| formula | space group | system | functional | remark | electron affinity χ [eV] |
|---|---|---|---|---|---|
| MnSn2O2Cl2 | - | 2D form | HSE12 | - | 2.99 |
| Cd2HgS2Se(100) slab | Cmc21 | 6.3 Å slab | vdW-DF3-opt2 | - | 4.58 |
| ThP2S6(101) slab | P42/m | 11.3 Å slab | TM | - | 4.27 |
| ordered Sr0.5Ca0.5CrO4(100) slab | I-4m2 | 11.1 Å slab | r²SCAN+rVV10 | - | 4.88 |
| ordered In0.25Ga0.75Se0.75S0.25 | - | 2D form | BLYP | - | 3.83 |
| ordered In0.5Al0.5S(110) slab | C2/m | 10.1 Å slab | HSE06 hybrid DFT | - | 4.18 |
| ordered Hf0.6Zr0.4S0.8Se1.2 | Cm | 2D form, 1 layer thick | HSE06+D3 | - | 4.93 |
| Fr2HgF2Cl2(100) slab | I4/mmm | 9.9 Å slab | HSE06 hybrid DFT | - | 2.47 |
| SrTa2O6 (strontium metatantalate) | P-31m | (10-11) surface, 10.4 Å slab | r²SCAN+rVV10 | - | 2.61 |
| H3OBr | R3m | 2D form, number of layers: 3 | DFT-LDA | doubtful | 3.83 |
| NiRe2O8 (nickel perrhenate) | P-3m1 | 2D form, number of layers: 2 | LAK | - | 4.99 |
| RbFeMo2O8 | P-3 | (10-10) surface, 14.8 Å film | AM05 | not the ground state | 4.97 |
| AuGaS2(11-20) slab | R-3m | 3.6 Å slab | optPBE-vdW | - | 4.12 |
| LiCrGe2O6(010) slab | C2/c | 8.5 Å slab | GGA-PBEsol | - | 4.25 |
| Sr4BiTe2Br | I4/mmm | (100) surface, 16.4 Å film | HISS+SOC | - | 2.22 |
| Rb2LiRhBr6(10-10) slab | P-3m1 | 12.6 Å slab | r²SCAN+rVV10 | - | 3.79 |